DFT results

| Compound | Case | Method | Remark | Result |
|---|---|---|---|---|
| aminated monoclinic HfO2(001), with 3.8 bridging NH2 and 3.8 bridging OH per nm² | reaction [C6H6N]* + MoO2Cl2 → Cl* + [C6H6N]MoO2Cl at a full inhibitor layer of aniline (bound by aniline + NH2* → C6H6N* + NH3; 3.8 per nm²), 1.06 nm² cell | optB88-vdW//r2SCAN+rVV10 | not checked against measurements; the slab has a lower form | reaction energy (from the separated reactants to the adsorbed products) -0.29 eV; reaction energy (from the separated reactants to the separated products) 0.74 eV |
| non-crystalline SiO2 with 4.1 surface OH groups per square nanometer | reaction O-H* + Al(iBu)3 → O-Al(iBu)2* + isobutane (Al(iBu)3 = triisobutylaluminium) at a full inhibitor layer of (dimethylamino)trimethylsilane (bound by SiMe3(NMe2) + H* → SiC3H9* + C2H7N; 2.8 per nm²), less one molecule per cell,, 1.45 nm² cell, gas at 10 Pa | transition-state theory on r2SCAN+rVV10 | not checked against measurements; one patch of a glass that a learned potential made; the slab has a lower form; with estimated vibrations | log10 of the rate constant of desorption of the gaseous product in s⁻¹ (250 °C) 12.6; log10 of the reaction probability per collision (250 °C) -4.2 |
| bare Pt(111) | tetraisopropoxohafnium adsorbed, 1.67 nm² cell | RPBE//r2SCAN+rVV10 | not checked against measurements; its electronic state is in doubt | molecular adsorption energy (negative if bound) 1.13 eV |
| bare Cu(111) slab | reaction CoCp(CO)2 → Co(C5H5)(CO)* + CO* (CoCp(CO)2 = dicarbonyl(cyclopentadienyl)cobalt) at a full inhibitor layer of acetic acid (bound by AcOH → C2H3O2* + ½ H2; 6.7 per nm²), less one molecule per cell,, 1.48 nm² cell | r2SCAN+rVV10 | the inhibitors move aside, over an unknown barrier | Bader charge of the reacting Co atom at the transition state 0.90 e; Bader charge of the reacting C atom at the transition state 0.88 e |
| bare W(110) slab | MoF6 adsorbed on a full inhibitor layer of butanal (bound by butanal → C4H7O* + ½ H2; 4.0 per nm²), 1.48 nm² cell, gas at 10 Pa | transition-state theory on r2SCAN+rVV10 | not checked against measurements; the adsorbed precursor is ionized, so this holds only at about one per cell; with estimated vibrations | log10 of the equilibrium fractional coverage by the intact molecule, ignoring reactions (400 °C) -3.5 |
| wurtzite-phase ZnO(0001) hydroxylated to a coverage of 5.6 bridge-bonded OH per nm² | reaction MoF6 → MoF5* + F*, 1.08 nm² cell | HSE06-D3(BJ)//r2SCAN+rVV10 | r2SCAN+rVV10 missed its lab check on barriers; includes a rearrangement of the surface; other bonds change too; the polar slab has an unscreened field | activation barrier (from the adsorbed state) 0.16 eV |
| bare Ru(0001) slab | reaction Cu(dmap)2 → Cu(dmap)* + dmap* (Cu(dmap)2 = bis(1-dimethylamino-2-propoxo)copper), 1.57 nm² cell | r2SCAN+rVV10 | - | Bader charge of the reacting Cu atom at the transition state 0.60 e; Bader charge of the reacting O atom at the transition state -1.10 e; Bader charge of the reacting N atom at the transition state -1.04 e |
| bare TiN(100) | tricarbonyl(trimethylenemethane)ruthenium adsorbed on a full inhibitor layer of 1,3-diisopropylimidazol-2-ylidene (bound by IiPr → C9H15N2* + ½ H2; 1.7 per nm²), less one molecule per cell,, 1.78 nm² cell | optB88-vdW//r2SCAN+rVV10 | not checked against measurements | molecular adsorption energy (negative if bound) -1.35 eV |
| H-terminated Ge(100)-(2×1), one H per surface dimer atom | reaction PH2(tBu) → PH(tBu)* + H* (PH2(tBu) = (tert-butyl)phosphine), 1.28 nm² cell | r2SCAN+rVV10 | this method missed its lab check on barriers | activation barrier (from the adsorbed state) 1.05 eV; transition-state energy (relative to the separated reactants) 0.70 eV |
| Cl-terminated Si(100)-(2×1), one Cl per surface dimer atom | (cyclopentadienyl)tris(dimethylamido)hafnium adsorbed, 1.18 nm² cell | optB88-vdW//r2SCAN+rVV10 | not checked against measurements; an electron probably moves on adsorption | molecular adsorption energy (negative if bound) -0.82 eV |
| La2O3(0001) (hexagonal, hydroxylated, 10.0 OH/nm²) | reaction O-H* + Ru(EtCp)2 → O-Ru(EtCp)* + EtCpH (Ru(EtCp)2 = bis(ethylcyclopentadienyl)ruthenium) at a full inhibitor layer of aniline (bound by aniline + OH* → C6H6N* + H2O; 3.3 per nm²), less one molecule per cell,, 1.20 nm² cell, gas at 10 Pa | transition-state theory on optB88-vdW//r2SCAN+rVV10 | not checked against measurements; the slab has a lower form; the surface has many forms, and lower ones may exist; with estimated vibrations | Arrhenius activation energy of the reaction from the adsorbed state (250 °C) 2.48 eV; log10 of the rate constant of the reaction from the adsorbed state in s⁻¹ (250 °C) -11.1; log10 of the reaction probability per collision (250 °C) -19.3 |
| hydroxylated monoclinic ZrO2(-111), with 4.5 bridging OH per nm², carrying the product of O-H* + Ru(PhEt)(Et-chd) → O-Ru(PhEt)(Et-chd·H)* | H2 adsorbed, 1.33 nm² cell, gas at 10 Pa | transition-state theory on optB88-vdW//r2SCAN+rVV10 | not checked against measurements | log10 of the equilibrium fractional coverage by the intact molecule, ignoring reactions (250 °C) -7.4 |